[transition-state theory on CCSD(T)//PBE0-D3(BJ)] the gas-phase reaction Sn(OEt)4 + NH3 → Sn(NH2)(OEt)3 + EtOH (remark: not checked against measurements; the saddle lies below the separated products; the barrier from the reactants' complex may be much higher): log10(k′/s⁻¹), with k′ the pseudo-first-order rate constant at 100 Pa co-reactant and 200 °C = 0.5, log10(k′/s⁻¹), with k′ the pseudo-first-order rate constant at 100 Pa co-reactant and 300 °C = 0.8, log10(k′/s⁻¹), with k′ the pseudo-first-order rate constant at 100 Pa co-reactant and 400 °C = 1.1
[HSE06 + Boltzmann transport with a constant mean free path] Ta3Be2 in P4/mbm, r2SCAN structure (remark: the same calculation in r2SCAN missed its lab check): apparent carrier conc. n_Hall at 295 K (from magnitude of avg. R_H) = 4.93 ×10²² cm⁻³, μ_H/λ at 295 K (mean free path λ in nm) = 1.32 cm²/Vs
[HSE06] O_i near the a-SiO₂/a-InGaZnO₄ interface, amorphous InGaZnO₄ side of interface no. 2, distance 6.2 Å, bonding environment (1 In, 1 O, 1 Zn) for q = +2 and (2 Ga, 1 In, 1 Zn) for q = -2 (remark: one site in one model; the defect moves or rebonds away from this site; this method missed its lab check): defect effective U parameter centered on charge state 0 = 1.32 eV
[RPBE//r²SCAN+rVV10] Cl adsorbed on clean Al(111), coverage 3.6 nm⁻², lateral cell area of 0.83 nm² (remark: a rebuilt layer, which a real surface needn't reach; r2SCAN+rVV10 missed its lab check on level shifts): work function = 4.86 eV, work function change relative to the unmodified surface = 0.84 eV
[HSE06 on r²SCAN geometries] amorphous mixed oxide of indium, gallium and zinc in the atomic proportions 3:1:2, O atom (bonded to 2 In and 1 Zn; to 3 In and 1 Zn without the defect; 2.55 Å from the defect) at an O vacancy holding one H (charge +1; as H on metal; the missing O was bonded to 1 In, 1 Ga and 2 Zn; nearest metals Ga at 1.7 Å, In at 2.2 Å, Zn at 2.9 Å, Zn at 3.0 Å and Zn at 3.0 Å) (remark: such values missed their lab check; a learned potential made the glass; includes a lasting rearrangement of the glass; the sign means little, as η is near 1): NQCC C_Q for ¹⁷O = 4.79 MHz
[r²SCAN+rVV10] antipolar Pbca-HfO₂ with 12.5% of the host cations replaced by gallium and 12.5% by niobium, cell and ions relaxed to zero stress, single Hf₂₄Ga₄Nb₄O₆₄ SQS cell: volume/cation = 32.02 Å³
[RPBE//r²SCAN+rVV10] Br-adsorbed TiN(100) (θ = 5.6 Br/nm², initially adsorbate-free surface), lateral cell area of 0.71 nm²: work function = 5.55 eV, work function change relative to the unmodified surface = 2.92 eV
[DD-r²SCAN] low quartz (silica), Cd substitutional on Si, most stable geometry for each charge state (remark: not checked against measurements): relaxation volume at charge -1, Fermi level at the top of the valence band = 25.7 Å³, ΔV_rel (q = -1, E_F = E_C) = 5.0 Å³
[r²SCAN+rVV10] lone Ag ad-atom on Ta(110): nearest Ta neighbor distance in the transition-state geometry of the most favorable hop = 2.71 Å, height above the topmost atom of the clean surface at the saddle point of the lowest-barrier hop = 2.24 Å, Bader charge at the saddle point of the lowest-barrier hop = -0.37 e, magnitude of the adatom's Hirshfeld magnetic moment (spin only) at the easiest hop's transition state = 0.00 μB
[HSE06 on r²SCAN+rVV10 geometries] a free-standing (-101) film of 8 cation layers cut from monoclinic (P21/c) Hf0.5Zr0.5O2, Hf and Zr in alternate planes, at -1.5% biaxial strain, bare (remark: this method missed its lab check; the k-mesh can miss a band edge): ionisation energy from the bulk band edge (mean of both faces) = 7.51 eV
[RPBE//r²SCAN+rVV10] bare molybdenum(110), reaction C2H3O* → CH3* + CO* at a full inhibitor layer of acetic acid (bound by AcOH → C2H3O* + O* + ½ H2; 3.9 per nm²), lateral cell area: 1.54 nm² (remark: r2SCAN+rVV10 missed its lab check on layers' densities and losses): activation barrier = 1.43 eV
[RPA@PBEsol//r²SCAN+rVV10] EtSH adsorbed on Ru(0001), with a full layer of H in fcc hollows, coverage 0.99 per nm², intact (remark: not checked against measurements): adsorption energy, defined as E(adsorbate/surface) − E(surface) − E(free adsorbate) = -0.24 eV
[r²SCAN+rVV10] HF on Cl-terminated Si₀.₅Ge₀.₅(100)-(2×1), with one Cl per dimer atom, intact molecule, surface coverage 0.82 nm^-2 (remark: one random arrangement of the alloy): total Bader charge summed over the adsorbate atoms, net of nuclear charge = -0.06 e, vacuum level shift upon adsorption = -0.12 eV
[r²SCAN-D4//ωB97X-D3(BJ)] the gas-phase dissociative ionization e⁻ + TiCl(OH) → TiCl + OH⁺ + 2 e⁻ (remark: not checked against measurements): 0 K thermochemical threshold energy = 18.17 eV
[binary-encounter-Bethe (BEB) theory on Hartree-Fock orbitals with an ωB97M-V threshold] gaseous GaMe3(CO), name: carbonyltrimethylgallium (remark: not checked against measurements): total electron-impact ionization cross section at 70 eV = 14.8 Å², total electron-impact ionization cross section at 100 eV = 14.6 Å², total electron-impact ionization cross section at 200 eV = 11.8 Å², total electron-impact ionization cross section at 500 eV = 7.14 Å², total electron-impact ionization cross section at 1000 eV = 4.43 Å²
[rev-vdW-DF2] C₂H₅* fragmentation step giving CH₃* + CH₂* on a CoAl(110) slab with an Al/Co mixed termination (remark: this method missed its lab check): activation energy (E_a) relative to the adsorbed reactant state = 1.11 eV
[PBEsol] polar orthorhombic (Pca21) ZrO2 with In on 6.25% of the cation sites and Nb on 6.25% of the cation sites, stress-free, one quasi-random Zr28In2Nb2O64 cell (remark: not checked against measurements): K_VRH = 198 GPa, VRH shear modulus = 99 GPa
[r²SCAN+rVV10] Br adsorbed on clean Cu(111), coverage 18.2 nm⁻², lateral cell area of 0.66 nm² (remark: a rebuilt layer, which a real surface needn't reach; from a provisional projection): initial-state average ICOHP of the back bonds to Cu left unbroken, for surface Cu that gains 2 added Br neighbors = -0.84 eV, mean ICOHP of remaining copper–copper back bonds after the modification at surface Cu attached to 2 added Br = -0.80 eV
[CCSD(T)//ωB97X-D3(BJ)] the gas-phase ion-pair formation e⁻ + SbEt2 → SbEt⁻ + C2H5⁺ + e⁻ (remark: not checked against measurements): 0 K thermochemical threshold energy = 9.12 eV
[DD-r²SCAN] hafnium silicate in No. 141, Sn substitutional on Hf, most stable geometry for each charge state (remark: the supercell may bias an open shell's anisotropy; not checked against measurements): linear strain dependence of the formation energy under in-plane biaxial tension on (001), defect charge +1, Fermi level pinned at the valence band edge = 62 meV/%, strain derivative of the defect formation energy for uniaxial stress along [100] (tensile strain positive), charge state +1, E_F at the VBM, minimum over defect orientations = 15 meV/%, maximum strain derivative of the defect formation energy over orientations, uniaxial tension along [100], charge state +1, Fermi level at the VBM = 44 meV/%
[LAK ΔSCF on r²SCAN geometries] non-crystalline Ga-Zn oxide of metal composition Ga:Zn = 5:1, metal atom (of those within 4 Å) whose 1s level changes most at interstitial H (charge +1) (remark: not checked against measurements; a learned potential made the glass; without the cell's charged background, about 0.2 eV higher per unit of positive charge; some sites include a lasting rearrangement of the glass): average Ga 2p chemical shift at 4 gallium sites from the mean gallium binding energy in the defect-free film = 0.20 eV, Ga 2p BE shift vs. the defect-free film's Ga mean (lowest of 4 Ga sites) = -0.09 eV, maximum ΔE_B(Ga 2p) over 4 Ga-occupied sites, referenced to the mean for Ga in the defect-free film = 0.52 eV, average Zn 2p chemical shift at 4 zinc sites from the mean zinc binding energy in the defect-free film = 0.22 eV, Zn 2p BE shift vs. the defect-free film's Zn mean (lowest of 4 Zn sites) = -0.57 eV, maximum ΔE_B(Zn 2p) over 4 Zn-occupied sites, referenced to the mean for Zn in the defect-free film = 0.99 eV
[rev-vdW-DF2] OH/H-terminated Ge(100)-(2×1) (one of each per dimer, all OH on the same side of the dimer row), band of the antisymmetric C-H stretch of CH3 bonded to N (the lower in wavenumber of 2 such; 9 modes per cell) at the reacting site after the step O-H* + Hf(NMe2)4 → O-Hf(NMe2)3* + HNMe2, lateral cell size 1.3 nm² (remark: the product may have lower forms): intensity-weighted average harmonic wavenumber = 2909 cm-1
[r2SCAN] amorphous mixed oxide of indium, gallium and zinc in the atomic proportions 2:1:3, O atom (bonded to 1 In and 3 Zn; 3.46 Å from the defect) at interstitial H (charge +1; as a hydroxyl; nearest metals Zn at 2.5 Å, In at 2.7 Å, In at 2.7 Å, In at 2.7 Å and Zn at 2.9 Å) (remark: such values missed their lab check; a learned potential made the glass; includes a lasting rearrangement of the glass): NQCC C_Q for ¹⁷O = -2.62 MHz, asymmetry parameter η of the electric field gradient tensor = 0.83
[r²SCAN+rVV10] bare tungsten(110), reaction MoCp2H2 → C10H11Mo* + H* (by C-H scission; MoCp2H2 = bis(cyclopentadienyl)dihydridomolybdenum) at a full inhibitor layer of (dimethylamino)trimethylsilane (bound by SiMe3(NMe2) → SiC5H14N* + ½ H2; 2.0 per nm²), lateral cell area: 1.48 nm² (remark: other bonds change too; the inhibitors move aside, over an unknown barrier): Bader net atomic charge of the reacting C at the saddle point = -0.45 e, Bader net atomic charge of the reacting H at the saddle point = -0.08 e
[r2SCAN] amorphous In-Zn oxide (In:Zn = 1:1), O atom (bonded to 4 In at 2.10 to 2.22 Å), defect-free, quenched sample 1 (remark: such values missed their lab check; a learned potential made the glass): NQCC C_Q for ¹⁷O = -1.66 MHz, asymmetry parameter η of the electric field gradient tensor = 0.86
[HSE06 on r²SCAN geometries] Si₃Ge:Sn (P-4m2, [Sn] = 7.5×10²⁰ cm⁻³, 2.08% of Si sites), ordered alloy, periodic array of neutral dopants, site beside 2 Si and 2 Ge, at the undoped r2SCAN lattice, site symmetry mm2, no spin-orbit coupling (remark: not checked against measurements): theoretical E_g (undoped host) = 0.908 eV
[PBEsol + dilute-defect thermodynamics with r²SCAN vibrations] Al₆Re in No. 63, Re self-interstitial, mixed Re-Al split interstitial at Al site, most stable configuration found (remark: not checked against measurements): log₁₀ of the thermal-equilibrium defect concentration per lattice site at 400 °C at exact stoichiometry = -17.6, lg c_d at thermal equilibrium, 400 °C, +0.2 at.% Al off stoichiometry, c_d per lattice site = -24.5, lg c_d at thermal equilibrium, 400 °C, +0.2 at.% Re off stoichiometry, c_d per lattice site = -9.9
[RPBE on rescaled rev-vdW-DF2 geometries] Ir in place of one Ni atom 0.2 Å below the Al/Ni-terminated NiAl(110) surface (remark: the same calculation in rev-vdW-DF2 missed its lab check on pure metals): energy to replace one nickel atom with iridium, using solid iridium and ferromagnetic solid nickel as reservoirs = -0.63 eV, energy change on moving the impurity to this site from an equivalent site 4.2 Å below the surface = -0.17 eV
[rev-vdW-DF2] *AlHI₂ → *AlI₂ + *H on theta-CuAl₂(001) (Al-terminated) (remark: this method puts whole depositions too far uphill): reaction energy with each species adsorbed separately = 0.06 eV
[HSE06 on r²SCAN geometries] amorphous In-Ga-Zn oxide (In:Ga:Zn = 1:3:6), O atom (bonded to 1 Ga and 3 Zn at 1.89 to 2.16 Å), defect-free, quenched sample 1 (remark: such values missed their lab check; a learned potential made the glass): NQCC C_Q for ¹⁷O = -2.08 MHz
[LAK + Boltzmann transport with a constant relaxation time] LaAuBi₂ in No. 129, DFT-r2SCAN optimised crystal structure (remark: the same calculation in r2SCAN missed its lab check on Hall coefficients for a constant mean free path; without dispersion, so weakly bound layers or chains may lie too far apart; may not be converged; so anisotropic that a polycrystal's value can lie far from the mean): weak-field ordinary Hall coefficient at 295 K with the magnetic field along the a axis = -7.50 ×10⁻¹⁰ m³/C, low-field ordinary R_H (295 K, H ∥ c) = -1.53 ×10⁻¹⁰ m³/C, ordinary R_H at 295 K (low-field limit, directional average, negative if electron-like) = -5.51 ×10⁻¹⁰ m³/C
[PBE0-D3(BJ)] gas-phase reaction Al(OtBu)3 + NH3 → Al(NH2)(OtBu)2 + tBuOH: imaginary frequency of the transition state (absolute value) = 992 cm-1, internuclear distance of the partially broken N-H bond in the activated complex = 1.410 Å, internuclear distance of the partially broken Al-O bond in the activated complex = 1.869 Å, forming O-H bond length in the transition state = 1.145 Å, forming Al-N bond length in the transition state = 1.901 Å